First-principles data

Formula; Space group; Case; Functional; Remark; Result; measured
MnFe2Pd3Ni6; Pmm2; +2.4% biaxial strain in the (001) plane; DFT-PBE; -; "N(E) within ~0.4 eV of EF 0.799 states/eV per atom; spin polarization near the Fermi level -45.97 %; maximum atom-resolved spin moment 3.536 μB"; -
Sr3Ru2S7; C2/m; -; DFT-PBEsol; -; N(E) within ~0.4 eV of EF 0.520 states/eV per atom; -
ordered Si0.5Sn0.5; P3m1; -; SCAN; -; N(E) within ~0.4 eV of EF 0.088 states/eV per atom; -
Ti3NbAl2C2; P-6m2; -; DFT-PBEsol; -; N(E) within ~0.4 eV of EF 0.362 states/eV per atom; -
ordered PtGe0.375Si0.625; Pm; -1% [100] uniaxial strain; DFT (r2SCAN); -; "N(E) within ~0.4 eV of EF 0.260 states/eV per atom; E_strain 0.883 meV atom⁻¹; uniaxial stress σ (positive in tension) -1.935 GPa"; -
EuSi3; P4/mmm; -; DFT-PBEsol; -; "N(E) within ~0.4 eV of EF 0.667 states/eV per atom; maximum atom-resolved spin moment 6.412 μB"; -
TaPt2Si3; Pmc21; -; optB88-vdW; -; N(E) within ~0.4 eV of EF 0.291 states/eV per atom; -
TiRu3O8; P2/m; ε_biax = -1% in the (001) plane; DFT-PBE; -; N(E) within ~0.4 eV of EF 0.603 states/eV per atom; -
Hg6S5Se; C2/m; -; AM05; doubtful; N(E) within ~0.4 eV of EF 0.309 states/eV per atom; -
Ti3V2Ge3; P63/mcm; -; DFT (r2SCAN); -; N(E) within ~0.4 eV of EF 0.671 states/eV per atom; -
MoGe2; Pnma; -; DFT (r2SCAN); -; N(E) within ~0.4 eV of EF 0.119 states/eV per atom; -
RuW2NbO8; Cmmm; -; DFT (r2SCAN); doubtful; N(E) within ~0.4 eV of EF 0.318 states/eV per atom; -
Al3V3N8; P-6; -; DFT-PBE; doubtful; N(E) within ~0.4 eV of EF 0.174 states/eV per atom; -
WPt6Al6; Cm; ε_biax = -1% in the (001) plane; DFT (r2SCAN); -; N(E) within ~0.4 eV of EF 0.377 states/eV per atom; -
TaSi3C4; P3m1; +1.6% [11-20] uniaxial strain; GFN1-xTB (tight binding); -; N(E) within ~0.4 eV of EF 0.259 states/eV per atom; -
WMo6CrN8; Pm; ε_biax = -2% in the (001) plane; DFT (r2SCAN); -; N(E) within ~0.4 eV of EF 0.414 states/eV per atom; -
GaB5N3Sb3; P3m1; at p = 4.5 GPa; DFT (LDA); -; N(E) within ~0.4 eV of EF 0.223 states/eV per atom; -
Zr3Cu2Zn; Fd-3m; -; rSCAN; -; N(E) within ~0.4 eV of EF 0.985 states/eV per atom; -
Ti3Mo3C2O4; P-3m1; -; vdW-DF-C09; doubtful: the average over energy may be far from the value at the Fermi level itself, and can even change the other way; N(E) within ~0.4 eV of EF 0.526 states/eV per atom; -
Ni8In2Se; P4/mmm; on the lattice of Pd8In2Se; DFT (LDA); doubtful; N(E) within ~0.4 eV of EF 1.068 states/eV per atom; -
V3Hf2Ta3C8; Pm; -; r2SCAN+rVV10; -; N(E) within ~0.4 eV of EF 0.435 states/eV per atom; -
W3ReO12; P4/mmm; -; DFT-PBEsol; doubtful; N(E) within ~0.4 eV of EF 0.116 states/eV per atom; -
Hf3NbO8; Pmm2; -; DFT-PBE; doubtful; N(E) within ~0.4 eV of EF 0.308 states/eV per atom; -
hexagonal CuSe; -; ε_biax = -1.2% in the (0001) plane; DFT-PBEsol; -; N(E) within ~0.4 eV of EF 0.290 states/eV per atom; -
TaCuAl10; R-3; -; revTPSS; -; N(E) within ~0.4 eV of EF 0.426 states/eV per atom; -
Co2Cu; P-3m1; -; r2SCAN+rVV10; -; "N(E) within ~0.4 eV of EF 0.657 states/eV per atom; spin polarization near the Fermi level -59.25 %; maximum atom-resolved spin moment 1.900 μB"; -
ordered Co2Si0.25Ge0.75; Imm2; -; DFT (LDA); -; N(E) within ~0.4 eV of EF 1.162 states/eV per atom; -
Sr3Ru2O5Br2; I4/mmm; -; DFT-PBEsol; -; N(E) within ~0.4 eV of EF 0.618 states/eV per atom; -
FeCr2Se4; Fd-3m; -; DFT (r2SCAN); -; "N(E) within ~0.4 eV of EF 0.392 states/eV per atom; spin polarization near the Fermi level 94.22 %; maximum atom-resolved spin moment 3.342 μB"; FeCr2Se4 (monoclinic, C2/m): ordered moment 3.4 μB (for Fe, neutron diffraction)
Fe6SnGe2Si3; P3m1; -; revPBE; -; "N(E) within ~0.4 eV of EF 0.843 states/eV per atom; spin polarization near the Fermi level -58.38 %; maximum atom-resolved spin moment 1.217 μB"; -
HfVS4; P-3m1; -; DFT-PBE; -; "N(E) within ~0.4 eV of EF 0.395 states/eV per atom; spin polarization near the Fermi level 70.74 %; maximum atom-resolved spin moment 1.079 μB"; -
NbSeTe; P63mc; -; DFT (LDA); doubtful; N(E) within ~0.4 eV of EF 0.770 states/eV per atom; -